First-principles data

At the QSGW with the vertex level, KI [Fm-3m] shows a band gap by QSGW with the vertex of 6.79 eV and a least direct gap by QSGW with the vertex of 6.79 eV. As measured, KI (Fm-3m) has a band gap of 6.2 eV (B1 (NaCl-type)) and a band gap of 6.3 eV (direct).